rock-salt AgF (space group Fm-3m) was studied in r2SCAN+rVV10, where its net moment equals 0.00 μB/atom. Within r2SCAN+U, Mo₃Nb₂O₁₄ (space group P2₁/m, #11) is found to have a net moment of 0.00 μB/atom. Within r2SCANh, TiW3O8 (space group P63mc) is found to have a net moment of 0.00 μB/atom. Na2LuO2 (space group P-3m1) was studied in r2SCAN+rVV10, where its net moment equals 0.00 μB/atom. Within DFT-HSE06, Al₆AgCu₅Si₁₁P₂₀Se₄ (space group P1, #1) is found to have a net moment of 0.00 μB/atom. ThIrSb3 (space group Pbcm) was studied in DFT-r2SCAN, where its net moment equals 0.00 μB/atom. Within DFT-r2SCAN, Be₃NiMoTa (space group R3m, #160) is found to have a net moment of 0.00 μB/atom. Within DFT-r2SCAN, OsYb₂H₆ (space group Fm-3m, #225) is found to have a net moment of 0.00 μB/atom. Ti₃Sc₂O₉ (space group C2/c, #15) was studied in DFT-r2SCAN, where its net moment equals 0.00 μB/atom. WTiAs₂ (space group P-6m2, #187) was studied in DFT-PBEsol, where its net moment equals 0.00 μB/atom. Bi₂TlK (space group P-3m1, #164) was studied in r2SCAN+rVV10, where its net moment equals 0.00 μB/atom. Within DFT-r2SCAN, KMn4O8 (space group Cm) is found to have a net moment of 0.08 μB/atom. Within DFT-r2SCAN, NaLiN2 (space group Pnma) is found to have a net moment of 0.00 μB/atom. Within DFT-HSE06, SiC (space group P42/mnm) is found to have a net moment of 0.00 μB/atom. TiP₂O₇ (space group P2₁/c, #14) was studied in r2SCAN+rVV10, where its net moment equals 0.00 μB/atom. ScOF (space group R-3m, #166) was studied in DFT-r2SCAN, where its net moment equals 0.00 μB/atom.